Computed values

PBEsol run on RbFeCl3 (P63/mmc), +2% biaxial strain in the (0001) plane, other dimensions held finished: net magnetic moment μ = 0.80 μ_B/atom
r2SCAN run on FeCr2BiO8 (P-3m1) finished: net magnetic moment μ = 0.43 μ_B/atom